crystal & space group & system & theory & remark & result \\
\hline
amorphous In-Ga oxide (In:Ga = 1:2) & - & O atom (bonded to 1 In and 2 Ga; 2.81 Å from the defect) at an O vacancy holding one H (charge -1; as H on metal; the missing O was bonded to 3 Ga; nearest metals Ga at 1.9 Å, Ga at 2.1 Å, Ga at 2.4 Å, Ga at 2.7 Å and Ga at 3.4 Å) & DFT-r2SCAN & such values missed their lab check; a learned potential made the glass; it may ionize in a larger cell; metals trap two of the electrons, and in HSE06 such forms are almost never as stable as charge +1 & ¹⁷O quadrupole coupling constant (C_Q) 5.24 MHz; electric field gradient asymmetry parameter 0.39 \\
m-zirconia & - & Fe interstitial ($\mathrm{Fe_{i}}$), 1 × 10^20 defects per cm^3, each with charge +3 and 3 unpaired electrons, no phonon scattering by free carriers & HSE06 (partly with r2SCAN force constants) + T-matrix and Boltzmann transport & the same calculation in r2SCAN missed its lab check on dopants that give free carriers; the defect's scattering is probably a little low; leaves out scattering by the defect's spin or reorientation; the host's anharmonic force constants fit less well than usual & ⟨τ$_{ph}$-def⁻¹⟩ at 1.5 THz (IFC perturbation only) 4.5 ns⁻¹; ⟨τ$_{ph}$-def⁻¹⟩ at 2 THz (IFC perturbation only) 13 ns⁻¹; ⟨τ$_{ph}$-def⁻¹⟩ at 3 THz (IFC perturbation only) 52 ns⁻¹; ⟨τ$_{ph}$-def⁻¹⟩ at 4 THz (IFC perturbation only) 120 ns⁻¹; ⟨τ$_{ph}$-def⁻¹⟩ at 6 THz (IFC perturbation only) 170 ns⁻¹; ⟨τ$_{ph}$-def⁻¹⟩ at 8 THz (IFC perturbation only) 180 ns⁻¹ \\
adsorbed tantalum cluster of 3 atoms on single-layer MoTe$_{2}$ & - & - & r2SCAN+rVV10 & this method missed its lab check; reactions weren't searched for, so a lower one may exist & relative energy of the surface-bond-cleaving geometry versus the lowest-lying intact geometry -6.47 eV \\
vapor-phase protonolysis of Ir(acac)(cod) with HCOOH, yielding Ir(HCOO)(cod) + 4-hydroxypent-3-en-2-one & - & Hacac: acetylacetone (enol), acac: acetylacetonate, cod: 1,5-cyclooctadiene & PW6B95-D3(BJ)//ωB97X-D3(BJ) & the same calculation in ωB97M-V missed its lab check on activation energies & activation enthalpy ΔH‡ at 298 K for the singlet pathway from isolated reactants -2.0 kJ mol⁻¹ \\
second activated complex formed as HF acts with H$_{3}$O⁺ to break the Si–N bond of Si(NH$_{2}$)$_{3}$-N(CH$_{3}$)SiH$_{3}$ (a cluster mimicking SiCN) in aqueous solution & - & 3 further explicit waters, etchant at 1 mol/L, its parts already together, associative path; at this point: 2 H transfers & ωB97M-V/SMD//B3LYP-D4 & - & Wiberg bond index (WBI) for the Si-N bond to the departing group 0.76; intrinsic atomic orbital partial charge on the central silicon atom 1.73 e; IAO charge on the leaving N -1.02 e \\
amorphous In-Ga-Zn oxide (In:Ga:Zn = 5:1:3) & - & O atom (bonded to 2 In and 1 Zn; to 2 In and 2 Zn without the defect; 2.89 Å from the defect) at an O vacancy holding two H (charge 0; as two H on metals; the missing O was bonded to 2 In and 2 Zn; nearest metals In at 2.1 Å, Zn at 2.3 Å, In at 2.4 Å, Zn at 2.6 Å and Zn at 3.7 Å) & DFT-r2SCAN & not checked against measurements; a learned potential made the glass; with the core hole its sign may differ & initial-state O 1s core-level binding energy shift relative to the O average in the defect-free film -0.27 eV; initial-state oxygen 1s core-electron binding energy minus that of the same atom without the defect -0.20 eV \\
1T-hafnium disulfide & - & Ti interstitial ($\mathrm{Ti_{i}}$) & DFT-HSE06 & a lower state may be missing; a further charge may be stable; this method missed its lab check & lowest thermodynamically stable charge state 0.00 e \\
a-In–Ga–Zn–O with cation ratio In:Ga:Zn = 4:1:1 & - & In atom (with a share of the trapped electrons; neighbours O at 2.06, 2.18 and 2.20 Å; nearest metal In at 2.79 Å; 2.01 Å from the defect) at an O vacancy (charge 0; the missing O was bonded to 4 In; nearest metals In at 2.0 Å, In at 2.1 Å, In at 2.5 Å, In at 2.7 Å and Ga at 3.4 Å) & r2SCAN ΔSCF & not checked against measurements; a learned potential made the glass & ΔBE(In 3d) relative to the In mean in the defect-free film -0.17 eV \\
wurtzite AlN & P63mc & Ni on Al's site, charge -1, 2 unpaired electrons, no free-carrier scattering, 1e20 defects/cm³ & PBEsol (partly with r2SCAN force constants) + T-matrix and Boltzmann transport & the same calculation in r2SCAN missed its lab check on dopants that give free carriers; the defect's scattering is probably a little low; leaves out scattering by the defect's spin or reorientation; from a small supercell, whose images affect the defect strongly; sensitive to a small gap between the defect's levels & phonon thermal conductivity normal to the c-axis at 300 K 120 W m-1 K-1; κ$_{L}$ ∥ c at 300 K 125 W m-1 K-1 \\
rutile germanium dioxide & No. 136 & Ru replacing Ge ($\mathrm{Ru_{Ge}}$), M$_{tot}$ = 3 μ_B at q = +1, M$_{tot}$ = 2 μ_B at q = 0 & DFT-r2SCAN & such values missed their lab check & emission bandwidth at 0 K for electron capture by a center of charge +1 0.52 eV \\
p(2×2)-reconstructed Si(100) slab (initially adsorbate-free, tilted dimers) with H added at a surface density of 13.5 nm⁻² & - & recoil ejection of H from the surface, single trajectory, topmost H bonded to 1 surface Si atom and given 4.337 eV of kinetic energy along the outward normal, 1.18 nm² supercell, T = 0 K & r2SCAN molecular dynamics & - & sphere-integrated magnetic moment on the H after 1.93 fs 0.00 μB; sphere-integrated magnetic moment on the H after 4.19 fs 0.00 μB; sphere-integrated magnetic moment on the H after 7.17 fs 0.26 μB; sphere-integrated magnetic moment on the H after 11.07 fs 0.33 μB; sphere-integrated magnetic moment on the H after 17.61 fs 0.36 μB \\
a single Cr adatom on Pd(111) & - & - & transition-state theory on RPBE with PBEsol's prefactor & the same calculation in r2SCAN+rVV10 missed its lab check on barriers; the slab's magnetism may be an artefact; only a scale, as the barrier is under 3 kT & hopping rate per path in the easiest direction at 25 °C 1.4e+11 s⁻¹; hopping rate per path in the easiest direction at 100 °C 2.5e+11 s⁻¹; hopping rate per path in the easiest direction at 250 °C 4.7e+11 s⁻¹; hopping rate per path in the easiest direction at 400 °C 6.7e+11 s⁻¹ \\
free-standing fluorite (Fm-3m) CeO$_{2}$(111) slab with 6 cation layers & - & 1×2 cell, bare faces, 2 lanthanum in place of cerium and 1 oxygen vacancy per 102 Å² cell, dopants in the middle layers & r2SCAN on r2SCAN+rVV10 geometries & not checked against measurements & solution energy (taking up hexagonal La2O3 and giving off fluorite CeO2) 0.209 eV per La; size of the change in the vacuum-level discontinuity caused by doping 0.12 eV \\
adsorbed CH$_{2}$OH on Ir(211) with preadsorbed CO at 9.1 per nm² & - & surface cell area 1.09 nm² & rev-vdW-DF2 & the layer rearranges into a higher form than its reference, and a lower one may exist & Bader charge on the adsorbate (net) -0.04 e; ΔΦ (after minus before adsorption) -0.46 eV; top harmonic vibrational frequency of the adsorbed species 3546 cm⁻¹ \\
the product complex of the gas-phase protolysis Rh(EtCp)(cod) + N2H4 → Rh(NH2NH)(cod) + EtCpH & - & singlet; EtCpH: 1-ethylcyclopentadiene, cod: 1,5-cyclooctadiene & ωB97X-D3(BJ) & - & relative entropy at 298 K and 1 bar (vs. separated reactants) -179.0 J/(mol K); sum of Hirshfeld atomic charges Σq over the fragment from reactant 1 0.02 e \\
Zn-Si co-doped h-BN-like AlN (16.7% Zn, 16.7% Si of cation sites), constrained to be planar & - & Al$_{32}$Zn$_{8}$Si$_{8}$N$_{48}$ SQS supercell, one configuration, coherent with wurtzite (0001) at -1% biaxial strain & r2SCAN+rVV10 & - & average effective coordination number of Al 3.4; average bond length of Al 1.803 Å; average effective coordination number of Zn 3.2; average bond length of Zn 1.896 Å; average effective coordination number of Si 3.3; average bond length of Si 1.693 Å \\